Simulation summary

When an O atom (bonded to 3 Ga; 2.84 Å from the defect) at interstitial H (charge -1; as H on metal; nearest metals Ga at 1.6 Å, Ga at 2.4 Å, Ga at 2.6 Å, Ga at 2.9 Å and Ga at 2.9 Å) in amorphous Ga2O3 is calculated with HSE06 on r²SCAN geometries (remark: such values missed their lab check; a learned potential made the glass; the structure isn't a minimum in HSE06; usually not the lowest form at this charge), the ¹⁷O quadrupole coupling C_Q (eQV_zz/h) is -4.98 MHz. We ran PBE0-D3(BJ)//ωB97X-D3(BJ) on gaseous Sn(NMe2) (name: (dimethylamido)tin) (remark: not checked against measurements) and found that its vertical ionization energy is 6.36 eV, its adiabatic ionisation potential (AIP) is 6.35 eV, its VEA is 0.53 eV, its adiabatic electron affinity is 0.71 eV and its vertical photodetachment energy of the anion is 0.89 eV. When an N atom (in C8H24N4Ta; bonded to 2 C and Ta, and to Mo of the surface; one of 3 alike) of the adsorbed product of the step Ta(NMe2)5 → Ta(NMe2)4* + NMe2* on clean Mo(110) (θ = 0.89 nm⁻²) is calculated with r²SCAN on r²SCAN+rVV10 geometries (remark: the product may have lower forms), the ground-state Bader charge of N is -1.27 e, the Bader charge on N in the core-hole state, including the charge of the hole is -1.21 e, the change in adsorbate Bader electron population from the ground state to the core-hole state (overestimates electron transfer) is 0.73 and the peak-to-peak variation of the initial-state nitrogen 1s shift among like atoms is 0.08 eV. We ran PBEsol ΔSCF on HSE06 geometries on an O atom (bonded to 1 Al at 1.81 Å and 3 Zn at 2.01 to 2.11 Å; 0.5 Å into the ZnO from the interface) in a stack of amorphous Al<sub>2</sub>O<sub>3</sub> layer on the ZnO(11-20) substrate (remark: atoms' shifts narrowly missed their lab check; one small model of the interface) and found that its O 1s BE shift (reference: mean peak position inside the ZnO) is 0.54 eV, its initial-state O 1s binding-energy shift with respect to the average line position in the ZnO interior is 0.22 eV and its final-state (relaxation) component of the O 1s chemical shift referenced to the mean peak position inside the ZnO is 0.32 eV. When the C–H complex (C<sub>S</sub>–H<sub>i</sub>) in 2H-MoS<sub>2</sub> (2H polytype, at the measured lattice, charge -1, C3v symmetry, local vibrational mode: the 3rd highest of 5) is calculated with DFT (PBEsol), the harmonic vibrational frequency is 612 cm⁻¹. We ran HSE06 on r²SCAN geometries on an O atom (bonded to 3 In and 1 Ga; 3.40 Å from the defect) at an O vacancy (charge +2; the missing O was bonded to 1 In and 2 Ga; nearest metals Ga at 2.1 Å, In at 2.3 Å, Ga at 2.8 Å, In at 3.4 Å and Ga at 3.4 Å) in amorphous In-Ga oxide (In:Ga = 3:1) (remark: such values missed their lab check; a learned potential made the glass; includes a lasting rearrangement of the glass) and found that its ¹⁷O quadrupole coupling C_Q (eQV_zz/h) is -3.08 MHz. We ran r²SCAN with spin–orbit coupling on Tl (space group P6<sub>3</sub>/mmc, No. 194) (r²SCAN geometry) and found that its a-axis ρ₀λ figure of merit in the constant-mean-free-path approximation is 15.5 ×10⁻¹⁶ Ω m², its c-axis ρ₀λ figure of merit in the constant-mean-free-path approximation is 9.75 ×10⁻¹⁶ Ω m² and its ratio λ/⟨σ⟩ of mean free path to direction-averaged conductivity (constant λ) is 12.9 ×10⁻¹⁶ Ω m². When an O atom (bonded to 2 In and 1 Zn; 2.69 Å from the defect) at an O vacancy holding one H (charge -1; as H on metal; the missing O was bonded to 1 In, 1 Ga and 1 Zn; nearest metals Ga at 1.8 Å, Zn at 2.1 Å, In at 2.7 Å, In at 3.0 Å and Zn at 3.0 Å) in amorphous In-Ga-Zn-O (In:Ga:Zn = 5:1:6) is calculated with HSE06 on r²SCAN geometries (remark: such values missed their lab check; a learned potential made the glass; it may ionize in a larger cell; metals trap two of the electrons, and in HSE06 such forms are almost never as stable as charge +1; includes a lasting rearrangement of the glass), the ¹⁷O quadrupole coupling C_Q (eQV_zz/h) is 5.59 MHz. When the gas-phase reaction GaCl2(dmp) → GaCl2 + dmp (dmp: 3-dimethylaminopropyl) is calculated with a collision-limit estimate on PBE0-D3(BJ) (remark: not checked against measurements), the log10 k<sub>∞</sub> (s⁻¹), upper bound, 200 °C is -22.1, the log10 k<sub>∞</sub> (s⁻¹), upper bound, 300 °C is -14.5 and the log10 k<sub>∞</sub> (s⁻¹), upper bound, 400 °C is -9.3. We ran r²SCAN on HSE06 geometries on P on N's site in wurtzite GaN (space group P63mc) (charge +1, spin 1/2, about C1 symmetry, nucleus: Ga with 3 N at 1.92 to 1.93 Å and 1 P at 2.23 Å, 2.23 Å from the atom with the most spin) and found that its e²qQ/h for ⁶⁹Ga is 7.89 MHz and its spin density integrated over the atom's Voronoi cell is 0.001 electrons. We ran r²SCAN+rVV10 on wurtzite AlN with 16.7% Mg and 16.7% Si on the cation sublattice (cell and ions relaxed to zero stress, single Al<sub>32</sub>Mg<sub>8</sub>Si<sub>8</sub>N<sub>48</sub> SQS cell) and found that its static dielectric tensor component ε<sub>11</sub> = ε<sub>22</sub> at constant strain (3 ∥ c) is 8.09 and its static dielectric constant along c at fixed strain is 9.38. When the aq. reaction producing SiH<sub>2</sub>F(SiH<sub>3</sub>) + H<sub>2</sub> from HF + Si<sub>2</sub>H<sub>6</sub> (1 M undissociated species in pure water, implicit solvent only) is calculated with PBE0-D3(BJ)/SMD//B3LYP-D4 (remark: checked against only a few measurements; the continuum hydrates HF too weakly), the Δ<sub>r</sub>G(25 °C) is -71.2 kJ/mol. We ran r2SCAN meta-GGA on a Ga atom (bonded to 5 O at 1.80 to 2.21 Å) in amorphous In-Ga oxide (In:Ga = 1:1) (defect-free, quenched sample 4) (remark: such values missed their lab check; a learned potential made the glass) and found that its ⁷¹Ga quadrupole coupling C_Q (eQV_zz/h) is 26.9 MHz and its η (EFG) is 0.42. When the sublimation Ti2(C3H9NSi)2(C5H4Me)2Cl2(s) → Ti2(C3H9NSi)2(C5H4Me)2Cl2(g) (C3H9NSi has SMILES C[Si](C)(C)[N-2]) (molecular crystal in the P-421c structure, primitive cell of 4 formula units) is calculated with r²SCAN+rVV10//rev-vdW-DF2 (remark: the same calculation in rev-vdW-DF2 missed its lab check on differences between like compounds), the static-lattice sublimation energy is 147.4 kJ/mol and the enthalpy of sublimation at 298 K, estimated as the static sublimation energy minus 2RT is 142.4 kJ/mol. We ran r²SCAN on HSE06 geometries on a Ti substitutional in Si (charge -1, spin 1/2, about D2d symmetry, nucleus: Si with 4 Si at 2.34 to 2.36 Å, 5.98 Å from the atom with the most spin, mean of 8 alike) (remark: sensitive to the k-mesh; the isotropic part lacks core polarization) and found that its isotropic hyperfine constant a(²⁹Si) is 1.77 MHz and its anisotropic ²⁹Si hyperfine constant b (A∥ = a + 2b) is -0.38 MHz. When Al(acac)(CH3)2/Ru(10-11) (acac: acetylacetonate) is calculated with detailed balance with unit sticking on optB88-vdW//rev-vdW-DF2 (remark: the same calculation in rev-vdW-DF2 missed its lab check on binding energies), the base-10 logarithm of the desorption rate constant in s⁻¹ at 200 °C is -10.0, the base-10 logarithm of the desorption rate constant in s⁻¹ at 300 °C is -4.5 and the base-10 logarithm of the desorption rate constant in s⁻¹ at 400 °C is -0.8. We ran HSE06 (relaxed in HSE06) on a-InGaZnO (In:Ga:Zn = 4:1:1) with one O atom replaced by N (host O site with Ga/Zn/In/In neighbours originally at 2.00/2.07/2.27/2.30 Å) (remark: a learned potential made the glass; not checked against measurements, and a related check on crystals missed; one site in one model; includes a lasting rearrangement of the glass) and found that its effective correlation energy U is -0.65 eV. When the reaction OMe* + BuSH → SBu* + MeOH (BuSH = butanethiol) on SiO<sub>2</sub>(101) (α-cristobalite, OCH<sub>3</sub> coverage 4.9 nm⁻²) (in-plane cell area 1.63 nm²) is calculated with ωB97M-V//r²SCAN+rVV10 (remark: not checked against measurements), the ΔE<sub>r</sub> for forming the adsorbed products from the non-interacting reactants is -0.06 eV, the ΔE, separated reactants → separated products is 0.36 eV and the reaction energy for desorption of the gaseous product is 0.42 eV. We ran PBEsol ΔSCF on r²SCAN+rVV10 geometries on an F atom (bonded to Si, and to Hf of the surface; one of 2 alike) of intact adsorbed SiF4 on hydroxylated monoclinic HfO2(-111), with 2.3 terminal OH and 2.3 bridging OH per nm² (coverage 0.76 per nm²) (remark: its lab check passed, but had no case like this) and found that its F 1s binding energy (referenced to the vacuum level of the adsorbate-free surface, calibrated to one measured line) is 690.69 eV. We ran r²SCAN+rVV10 on HfCp(NMe2)3 adsorbed on 4H-SiC(0001), with one OH on each top Si atom (adsorbed without dissociation, 1.02/nm²) (remark: not checked against measurements; an idealized termination) and found that its E<sub>ad</sub> (negative values indicate attraction to the surface) is -0.80 eV. When the coherent twin boundary on (111) in indium arsenide (InAs) (space group F-43m, No. 216) (rotation twin, p = 2×10²⁰ cm⁻³) is calculated with PBEsol on r²SCAN geometries (remark: not checked against measurements), the fault energy per unit area is 15.6 mJ/m². We ran PBEsol ΔSCF on r²SCAN+rVV10 geometries on a Ti atom (bonded to 4 I, and to 2 O of the surface) of intact adsorbed TiI4 on OH-terminated amorphous Al<sub>2</sub>O<sub>3</sub> (7.2 OH nm⁻²) (θ = 0.90 nm⁻²) (remark: its lab check passed, but had no case like this; one small patch, and a learned potential made the glass; the surface is metastable, as it has a lower form; partly dissociated, with a bond stretched by over 18%; its calibration, in a metal, may not carry over; a bond of the surface opens; less sure for a transition metal in a compound) and found that its Ti 2p3/2 binding energy (referenced to the vacuum level of the adsorbate-free surface, calibrated to one measured line) is 461.67 eV. We ran r²SCAN+rVV10 on HfCl4 adsorbed on bare Ge(100), with buckled dimers (p(2×2)) (coverage 0.78 per nm², intact) and found that its E<sub>def</sub>,surf is 0.27 eV, its deformation energy of the adsorbate is 1.39 eV, its adsorbate-surface interaction energy relative to the deformed fragments is -2.82 eV, its non-local dispersion part of the adsorption energy is -0.47 eV, its ΔE<sub>ZPE</sub> on adsorption is 0.01 eV and its maximum harmonic frequency of the adsorbate is 384 cm⁻¹. We ran r²SCAN+rVV10 on r²SCAN geometries on an extra calcium atom in a bond-switched, ordinary-density glassy SiO<sub>2</sub> model (in the 0 charge state, mean over the most stable site of each cell) (remark: not checked against measurements; the glass is a bond-switching model) and found that its solution energy with respect to elemental bulk Ca is -0.83 eV and its dissolution energy with respect to a free Ca atom is -3.07 eV. When a vacancy of As next to interstitial H in zinc-blende GaAs (space group F-43m) (charge +2, atom: Ga with 1 H at 1.61 Å and 3 As at 2.46 Å, 1.6 Å from the defect) is calculated with HSE06 ΔSCF on r²SCAN geometries (remark: such values missed their lab check, which had only other elements; one k-point can split like atoms by about 0.3 eV), the Ga 2p core-level binding energy shift from the defect-free crystal is 0.33 eV. When [Pb(C<sub>2</sub>H<sub>4</sub>NO<sub>2</sub>)(H<sub>2</sub>O)<sub>3</sub>]⁺(aq) (roughly square pyramidal, singlet, ligand bound by 1 amine N and 1 carboxyl O; ligand, in any protonation state: glycinate) is calculated with B3LYP-D4/C-PCM with no outer waters, the lead–carboxyl oxygen bond length is 2.424 Å, the Pb–N(amine) distance is 2.471 Å, the d<sub>min</sub>(Pb–OH2) is 2.632 Å and the longest Pb–OH2 bond length is 2.709 Å. When the reaction SiH2Cl* → SiHCl* + H* (decomposition of an adsorbed fragment; the group's H moves to a surface Ge atom that is three or more bonds from its site, and its Si atom bonds to a surface Ge atom that is three or more bonds from its site) at the two atoms of one dimer (Ge-SiH2Cl and Ge-Cl) on otherwise clean Si(001)-2×1, with its top layer of Ge (2.36 nm² cell) is calculated with r²SCAN+rVV10 (remark: this method missed its lab check on barriers; a lower path may exist; a state with two lone dangling bonds may have a lower, spin-polarized form), the barrier height is 2.26 eV. We ran ωB97M-V//ωB97X-D3(BJ) on the gas-phase dissociative electron attachment e⁻ + HfCpH2 → HfCpH⁻ + H (remark: not checked against measurements) and found that its 0 K thermochemical limit for the reaction is 2.80 eV. When the reaction OH* + MeSO3H → O3SMe* + H2O (surface group's replacement) on hydroxylated MgO(111), with 13.1 bridging OH per nm² (0.91 nm² cell) is calculated with rev-vdW-DF2//r²SCAN+rVV10 (remark: not checked against measurements), the energy of reaction between isolated reactants and isolated products is -1.08 eV, the reaction energy ΔE, separated reactants → adsorbed products (before desorption) is -1.58 eV and the energy cost of desorbing the gaseous product from the surface is 0.51 eV. When the reaction Al(Me-amd)* → Al* + Me-amd* on Al-terminated RuAl(100) (Me-amd: N,N'-dimethylacetamidinate) is calculated with rev-vdW-DF2 (remark: this method missed its lab check), the activation barrier relative to the adsorbed reactant is 0.19 eV. When nonpolar layered hexagonal AlN in which the layers are held flat and scandium substitutes for 41.7% of all cations while occupying only alternate basal layers (Al<sub>28</sub>Sc<sub>20</sub>N<sub>48</sub> cell at its equilibrium lattice parameters) is calculated with DFT (PBEsol), the a-axis lattice parameter is 3.480 Å and the c-axis length is 4.298 Å. We ran TASK on r²SCAN+rVV10 geometries on a wurtzite-type Al<sub>0.67</sub>Sc<sub>0.33</sub>N(0001) capacitor with Ti-terminated TiN(111) electrodes at zero bias (8 cation planes thick, ordered alloy with zigzag chains of the rarer cation, rock-salt TiN strained to fit the film, single domain, with 1/3 N added for each outermost cation at its top interface, polarized away from the top interface) (remark: the same calculation in HSE06 missed its lab check; the electrode is strained by up to 5.6%; an interface reacted; carriers spilled into the film in r2SCAN+rVV10, so barriers and fields reflect a pinned band edge, not the interface) and found that its electron injection barrier at the electrode from which the polarization points away is -0.25 eV, its electron barrier height for polarization directed toward the interface is 2.13 eV, its hole SBH at the interface on the tail side of the polarization vector is 4.35 eV and its Φ<sub>p</sub> (P pointing toward the interface) is 1.98 eV.